First-principles data

r2SCAN run on Mg2ZnP2 (Cmc21) finished: density = 3.24 g cm⁻³, formation energy with respect to competing phases = 58 meV/atom, atomisation energy per atom = 2.93 eV per atom
r2SCAN run on HfFeAs (Pnma) finished: density = 11.04 g cm⁻³, formation energy with respect to competing phases = 103 meV/atom, atomisation energy per atom = 5.30 eV per atom, Fermi-level density of states = 0.39 per eV per atom
r2SCAN run on BeCO3 (Pma2) finished: density = 2.25 g cm⁻³, formation energy with respect to competing phases = 7 meV/atom, atomisation energy per atom = 6.04 eV per atom
r2SCAN+U run on CrVMo2O6 (R3) finished: density = 5.94 g cm⁻³, formation energy with respect to competing phases = 15 meV/atom
r2SCAN run on Sm2Co15Ga2 (R-3m) finished: density = 8.86 g cm⁻³, formation energy with respect to competing phases = 83 meV/atom, Fermi-level density of states = 0.65 per eV per atom
r2SCAN run on YCd3 (Cmcm) finished: density = 7.58 g cm⁻³, formation energy with respect to competing phases = -23 meV/atom, atomisation energy per atom = 2.16 eV per atom, Fermi-level density of states = 0.44 per eV per atom
r2SCAN+rVV10 run on 2H-TaTe2 (P63/mmc) finished: density = 8.75 g cm⁻³, formation energy with respect to competing phases = 26 meV/atom, Fermi-level density of states = 0.46 per eV per atom [experiment: TaTe2 (phase not stated): density = 9.4 g/cm³ (monoclinic)]
r2SCAN+U run on NiMn2F6 (C2/c) finished: density = 4.26 g cm⁻³, formation energy with respect to competing phases = 61 meV/atom
r2SCAN run on Ni3V2S6 (C2/m) finished: density = 4.71 g cm⁻³, formation energy with respect to competing phases = 140 meV/atom, atomisation energy per atom = 4.42 eV per atom, Fermi-level density of states = 0.58 per eV per atom
r2SCAN run on Zr3PbH (Pm-3m) finished: density = 8.71 g cm⁻³, formation energy with respect to competing phases = 33 meV/atom, atomisation energy per atom = 4.81 eV per atom, Fermi-level density of states = 0.98 per eV per atom
r2SCAN+U run on double perovskite Ca2FeWO6 (P21/c) finished: density = 5.94 g cm⁻³
r2SCAN run on double perovskite Ba2ZnUO6 finished: density = 7.56 g cm⁻³, atomisation energy per atom = 5.83 eV per atom